HSE06 hybrid DFT gives Sb_Ge or Sb_Si at the SiO2/Si0.5Ge0.5(001) interface (1.62×10¹⁴ per cm²) (remark: a nearly equal site gives another shift; an idealized interface; this method failed its lab check) an E_seg (relative to bulk Si0.5Ge0.5) of 0.15 eV.